Calculated properties

According to DFT-LDA, a neutral Cd vacancy (site 3 of 3) in Cd3Ga2GeO8 [Cm] (28-atom cell, from the pure elements) (remark: doubtful: it includes the strain energy of another functional's geometry) has a defect formation energy of 5.9 eV.